First-principles data

Calculations on a neutral Mo vacancy (site 1 of 3) in NbMo3S7Se [P3m1] (36-atom cell) with rev-vdW-DF2 yield an electronic DOS in a window of about ±0.4 eV centered on the Fermi energy of 0.372 states/eV per atom.
Calculations on Ge(Mn) in cubic Ir4Mn3Al [Im-3m] (1 in 12) with PBEsol yield an electronic DOS in a window of about ±0.4 eV centered on the Fermi energy of 0.570 states/eV per atom, an electron spin polarization in an energy window around E_F of 64.57 %, a net spin magnetisation per cell of 44.68 μB and a maximum atom-resolved spin moment of 3.401 μB.
Calculations on Zn(In) (site 2 of 2) in rhombohedral In2Ga2AsSb3 [R3m] (1 in 8) with LDA yield an electronic DOS in a window of about ±0.4 eV centered on the Fermi energy of 0.127 states/eV per atom.
With PBE, we obtain for In(Sn) in hexagonal NaAgSn [P6_3/mmc] (1 in 12) an electronic DOS in a window of about ±0.4 eV centered on the Fermi energy of 0.379 states/eV per atom.
Calculations on cubic Ag3AsO4 [P-43n] with r2SCAN yield an electronic DOS in a window of about ±0.4 eV centered on the Fermi energy of 0.054 states/eV per atom.
Calculations on tetragonal Mg8LaPr3 [P-4m2] with PBE yield an electronic DOS in a window of about ±0.4 eV centered on the Fermi energy of 1.995 states/eV per atom, an electron spin polarization in an energy window around E_F of 53.49 %, a maximum atom-resolved spin moment of 2.404 μB and an alloy formation enthalpy from the Fd-3m parent compounds Mg2Pr and Mg2La of 2.206 meV per atom.
With LDA, we obtain for a neutral As-on-Ga antisite (next to 3 P and 1 Sb) in Ga3PAsSb [P3m1] (24-atom cell) an electronic DOS in a window of about ±0.4 eV centered on the Fermi energy of 0.104 states/eV per atom.
Calculations on neutral Co(Si) in tetragonal Co2ZrSi2 [I4/mmm] (25-atom cell) with r2SCAN yield an electronic DOS in a window of about ±0.4 eV centered on the Fermi energy of 0.552 states/eV per atom.
Calculations on Cd substituting for Al (site 2 of 2) in Al4Zr2C5 [R-3m] (25% Cd) with WC yield an electronic DOS in a window of about ±0.4 eV centered on the Fermi energy of 0.332 states/eV per atom.
With LDA, we obtain for a neutral Se-on-Te antisite in GeSb2Se2Te2 [R-3m] (28-atom cell) (remark: doubtful: the cells may differ in a second way, such as a distortion that only some of them made, so their differences needn't come from the stated change) an electronic DOS in a window of about ±0.4 eV centered on the Fermi energy of 0.282 states/eV per atom.
With LAK, we obtain for triclinic TiTa2NbC4 [P-1] an electronic DOS in a window of about ±0.4 eV centered on the Fermi energy of 0.301 states/eV per atom.
With PBEsol, we obtain for neutral P(N) (next to 1 Al) in trigonal InAl2N2P [P3m1] (24-atom cell) an electronic DOS in a window of about ±0.4 eV centered on the Fermi energy of 0.072 states/eV per atom.
With RPBE, we obtain for tetragonal ordered Hf2Al0.75Ga0.25 [P422] an electronic DOS in a window of about ±0.4 eV centered on the Fermi energy of 0.966 states/eV per atom.
With PBEsol, we obtain for orthorhombic SnSi3C2Ge2 [Pmm2] (under +3% of biaxial strain in the (001) plane (on the ordered crystal's own axes)) an electronic DOS in a window of about ±0.4 eV centered on the Fermi energy of 0.230 states/eV per atom.
With PBE, we obtain for C15 CaAl2 an electronic DOS in a window of about ±0.4 eV centered on the Fermi energy of 0.492 states/eV per atom.
With r2SCAN, we obtain for zincblende GaBi an electronic DOS in a window of about ±0.4 eV centered on the Fermi energy of 0.071 states/eV per atom.
With rSCAN, we obtain for Sc(Nb) (3-fold site) in trigonal Ti3Nb3Al2C4 [P-3m1] (16.7% Sc) an electronic DOS in a window of about ±0.4 eV centered on the Fermi energy of 0.296 states/eV per atom.
With PBE, we obtain for O(P) (site 2 of 3) in monoclinic Ti6CP5 [P2/m] (20% O) an electronic DOS in a window of about ±0.4 eV centered on the Fermi energy of 0.575 states/eV per atom.
Calculations on Ga(Ge) (next to 6 Ge, 2 Ti and 4 W) in orthorhombic WTiGe2 [Pmm2] (12.5% Ga) with PBEsol yield an electronic DOS in a window of about ±0.4 eV centered on the Fermi energy of 0.496 states/eV per atom.
With LDA, we obtain for neutral Vac(Mo) (site 1 of 2) in hexagonal MoN [P6_3/mmc] (32-atom cell) an electronic DOS in a window of about ±0.4 eV centered on the Fermi energy of 0.396 states/eV per atom.
With vdW-DF-C09, we obtain for neutral Al(Ni) in trigonal NiCuAl [P3m1] (27-atom cell) (remark: doubtful: the average over energy may be far from the value at the Fermi level itself, and can even change the other way) an electronic DOS in a window of about ±0.4 eV centered on the Fermi energy of 0.529 states/eV per atom.
With r2SCAN, we obtain for B substituting for C (next to 6 Ta) in Ta3TiC4 [Pm-3m] (1 in 16) an electronic DOS in a window of about ±0.4 eV centered on the Fermi energy of 0.287 states/eV per atom.
Calculations on neutral H(i) in trigonal FeI2 [P-3m1] (24-atom cell) with rev-vdW-DF2 yield an electronic DOS in a window of about ±0.4 eV centered on the Fermi energy of 0.690 states/eV per atom, an electron spin polarization in an energy window around E_F of -19.21 %, a net spin magnetisation per cell of 0.403 μB and a maximum atom-resolved spin moment of 3.343 μB.
With PBE, we obtain for neutral Vac(Al) (11-fold site) in trigonal CoAuAl3 [P3m1] (30-atom cell) an electronic DOS in a window of about ±0.4 eV centered on the Fermi energy of 0.376 states/eV per atom.
With LDA, we obtain for neutral Mo(W) (site 1 of 2) in trigonal TaW2MoN4 [P3m1] (32-atom cell) an electronic DOS in a window of about ±0.4 eV centered on the Fermi energy of 0.357 states/eV per atom.
Calculations on a neutral O interstitial in Nb5CN4 [I4/m] (30-atom cell) with PBE yield an electronic DOS in a window of about ±0.4 eV centered on the Fermi energy of 0.380 states/eV per atom.
With r2SCAN, we obtain for neutral Mg(La) in trigonal MgLaGa [P31m] (27-atom cell) an electronic DOS in a window of about ±0.4 eV centered on the Fermi energy of 0.412 states/eV per atom.
With PBEsol, we obtain for neutral Co(i) in orthorhombic CoNi3Si8 [Pmmm] (24-atom cell) an electronic DOS in a window of about ±0.4 eV centered on the Fermi energy of 0.212 states/eV per atom.
Calculations on neutral C(N) in trigonal Nb2CN [P-3m1] (36-atom cell) with revPBE yield an electronic DOS in a window of about ±0.4 eV centered on the Fermi energy of 0.413 states/eV per atom.
With PBE, we obtain for a neutral W vacancy (site 4 of 4) in WGeSi [Pm] (24-atom cell) an electronic DOS in a window of about ±0.4 eV centered on the Fermi energy of 0.174 states/eV per atom.
With r²SCAN+rVV10, we obtain for a neutral Ti vacancy in TiCo2NiSi5 [Imm2] (36-atom cell) an electronic DOS in a window of about ±0.4 eV centered on the Fermi energy of 0.406 states/eV per atom.
Calculations on tetragonal W2AuAl5 [P4/mmm] with PBE yield an electronic DOS in a window of about ±0.4 eV centered on the Fermi energy of 0.289 states/eV per atom.